{"compound": "Co₃NiAl₆", "space_group": "Amm2", "system": "on the lattice of Ru3NiAl6", "method": "HSE06", "density of states N(E) averaged over approximately EF ± 0.2 eV [states/eV per atom]": 0.136, "spin polarization near EF [%]": 37.40, "largest single-site spin moment (m_max) [μ_B]": 1.522}
{"compound": "Hf2ZrTiN4", "space_group": "Pmmm", "method": "r²SCAN", "density of states N(E) averaged over approximately EF ± 0.2 eV [states/eV per atom]": 0.359, "isotropic shear modulus μ (Hill approximation) [GPa]": 170.7, "Young's modulus (Voigt–Reuss–Hill average) [GPa]": 424.4, "isotropic Poisson ratio (VRH)": 0.243, "longitudinal sound velocity vl (polycrystalline) [km s⁻¹]": 7.023, "polycrystalline shear wave velocity [km s⁻¹]": 4.092}
{"compound": "Y₃RuZn₃Ge₂", "space_group": "P6̄2m", "method": "optB88-vdW", "density of states N(E) averaged over approximately EF ± 0.2 eV [states/eV per atom]": 0.483}
{"compound": "NbW₆Al", "space_group": "P4/mmm", "system": "+1.6% biaxial strain in the (001) plane", "method": "r²SCAN", "density of states N(E) averaged over approximately EF ± 0.2 eV [states/eV per atom]": 0.741, "elastic strain energy [meV/atom]": 9.336, "average in-plane normal stress (+ tensile, − compressive) [GPa]": 5.684}
{"compound": "Ca₂HfNb₃Ir₄", "space_group": "C222", "method": "MGGAC", "density of states N(E) averaged over approximately EF ± 0.2 eV [states/eV per atom]": 0.370}
{"compound": "Cu₇Cd", "space_group": "Fm3̄m", "system": "at 10 GPa", "method": "OFR2", "density of states N(E) averaged over approximately EF ± 0.2 eV [states/eV per atom]": 0.300}
{"compound": "MgCdCu₂O₄", "space_group": "Cmmm", "method": "vdW-DF-cx", "density of states N(E) averaged over approximately EF ± 0.2 eV [states/eV per atom]": 0.388}
{"compound": "SbInPAs", "space_group": "R3m", "method": "LDA", "density of states N(E) averaged over approximately EF ± 0.2 eV [states/eV per atom]": 0.170, "Fermi-surface average of vF [10⁵ m/s]": 3.981}
{"compound": "V3NbAl2N2", "space_group": "P3m1", "system": "+1.5% biaxial strain in the (11-20) plane", "method": "r²SCAN", "density of states N(E) averaged over approximately EF ± 0.2 eV [states/eV per atom]": 0.576, "elastic strain energy [meV/atom]": 6.563, "average in-plane normal stress (+ tensile, − compressive) [GPa]": 5.809}
{"compound": "ZrPtSe₂Te₂", "space_group": "Cm", "method": "rev-vdW-DF2", "density of states N(E) averaged over approximately EF ± 0.2 eV [states/eV per atom]": 0.264}
{"compound": "Ge7Si2C", "space_group": "R3m", "system": "at 6 GPa", "method": "PBEsol", "density of states N(E) averaged over approximately EF ± 0.2 eV [states/eV per atom]": 0.112}
{"compound": "Cu₈Ge", "space_group": "I4/mmm", "method": "r²SCAN", "density of states N(E) averaged over approximately EF ± 0.2 eV [states/eV per atom]": 0.252}
{"compound": "Ti₃MoAl₂", "space_group": "P3̄m1", "system": "+1.5% uniaxial strain along [0001]", "method": "HSEsol", "remark": "doubtful: the average over energy may be far from the value at the Fermi level itself, and can even change the other way", "density of states N(E) averaged over approximately EF ± 0.2 eV [states/eV per atom]": 0.218}
{"compound": "YCd₃", "space_group": "Cmcm", "system": "at 2 GPa", "method": "r2SCAN+SOC", "density of states N(E) averaged over approximately EF ± 0.2 eV [states/eV per atom]": 0.506}
{"compound": "Hf₂CoSi₂", "space_group": "C2/m", "system": "-1.5% biaxial strain in the (001) plane", "method": "PBEsol", "density of states N(E) averaged over approximately EF ± 0.2 eV [states/eV per atom]": 0.588, "elastic strain energy [meV/atom]": 7.838, "average in-plane normal stress (+ tensile, − compressive) [GPa]": -5.610}
{"compound": "Mo₄GaGeC₂", "space_group": "P6̄m2", "method": "PBEsol", "density of states N(E) averaged over approximately EF ± 0.2 eV [states/eV per atom]": 0.518}
{"compound": "Co₂PtCu", "space_group": "P4mm", "system": "on the lattice of Co2NiCu", "method": "LDA", "density of states N(E) averaged over approximately EF ± 0.2 eV [states/eV per atom]": 1.047, "Fermi-surface average of vF [10⁵ m/s]": 3.126, "spin polarization near EF [%]": -25.01, "largest single-site spin moment (m_max) [μ_B]": 1.399, "element-resolved orbital moment for the most magnetic element [μ_B]": 0.046}
{"compound": "B19 TiPd", "space_group": "Pmma", "system": "-3.6% uniaxial strain along [100]", "method": "rSCAN", "density of states N(E) averaged over approximately EF ± 0.2 eV [states/eV per atom]": 1.028, "Fermi-surface average of vF [10⁵ m/s]": 3.127}
{"compound": "TaRuAgAl", "space_group": "F4̄3m", "method": "LDA", "density of states N(E) averaged over approximately EF ± 0.2 eV [states/eV per atom]": 0.933, "Fermi-surface average of vF [10⁵ m/s]": 2.618}
{"compound": "Zr₂AuAl", "space_group": "I4/mmm", "method": "LDA", "density of states N(E) averaged over approximately EF ± 0.2 eV [states/eV per atom]": 0.923, "Fermi-surface average of vF [10⁵ m/s]": 3.997}
{"compound": "NiZn", "space_group": "Pm3̄m", "system": "on the lattice of NiNb", "method": "HSE06", "density of states N(E) averaged over approximately EF ± 0.2 eV [states/eV per atom]": 0.293, "spin polarization near EF [%]": -7.54, "largest single-site spin moment (m_max) [μ_B]": 0.629}
{"compound": "Al₄BN₄P", "space_group": "R3m", "method": "vdW-DF", "density of states N(E) averaged over approximately EF ± 0.2 eV [states/eV per atom]": 0.138}
{"compound": "MoSe2", "space_group": "C2/m", "system": "on the lattice of MoTe2", "method": "HSE06", "density of states N(E) averaged over approximately EF ± 0.2 eV [states/eV per atom]": 0.259}
{"compound": "Sn₄C₂TeSe", "space_group": "P6̄m2", "method": "LDA", "density of states N(E) averaged over approximately EF ± 0.2 eV [states/eV per atom]": 0.404}
{"compound": "Ta₂PdNi₃Al₂", "space_group": "P3m1", "method": "HSE06", "remark": "doubtful: the average over energy may be far from the value at the Fermi level itself, and can even change the other way", "density of states N(E) averaged over approximately EF ± 0.2 eV [states/eV per atom]": 0.342}
{"compound": "Ni₂Se₃", "space_group": "R3̄m", "method": "r2SCAN+rVV10", "density of states N(E) averaged over approximately EF ± 0.2 eV [states/eV per atom]": 0.419}
{"compound": "La4SnPTe2", "space_group": "P2/m", "method": "r²SCAN", "density of states N(E) averaged over approximately EF ± 0.2 eV [states/eV per atom]": 0.345, "isotropic shear modulus μ (Hill approximation) [GPa]": 33.05, "Young's modulus (Voigt–Reuss–Hill average) [GPa]": 83.20, "isotropic Poisson ratio (VRH)": 0.259, "longitudinal sound velocity vl (polycrystalline) [km s⁻¹]": 4.115, "polycrystalline shear wave velocity [km s⁻¹]": 2.347}
{"compound": "Ti₄AlC₂Se", "space_group": "P6̄m2", "system": "on the lattice of Hf4AlC2Se", "method": "GAM", "density of states N(E) averaged over approximately EF ± 0.2 eV [states/eV per atom]": 0.326}
{"compound": "Ni₆ZnSn", "space_group": "P6̄m2", "method": "r²SCAN", "density of states N(E) averaged over approximately EF ± 0.2 eV [states/eV per atom]": 0.880, "spin polarization near EF [%]": -61.58, "largest single-site spin moment (m_max) [μ_B]": 0.316}
{"compound": "TiMnSe4", "space_group": "P2/m", "method": "MVS", "density of states N(E) averaged over approximately EF ± 0.2 eV [states/eV per atom]": 0.321, "spin polarization near EF [%]": 74.53, "largest single-site spin moment (m_max) [μ_B]": 3.414}
{"compound": "FeCo₃Zn₄", "space_group": "P4/mmm", "method": "PBEsol", "density of states N(E) averaged over approximately EF ± 0.2 eV [states/eV per atom]": 1.333, "spin polarization near EF [%]": -75.95, "largest single-site spin moment (m_max) [μ_B]": 2.367}
{"compound": "B19 TiPt", "space_group": "Pmma", "method": "WC", "density of states N(E) averaged over approximately EF ± 0.2 eV [states/eV per atom]": 1.013, "Fermi-surface average of vF [10⁵ m/s]": 3.327}